Compound	Case	Functional	net magnetization [Bohr magnetons per atom]
VTe$_2$ (vanadium(IV) telluride)	2D sheet	PBEsol	0.19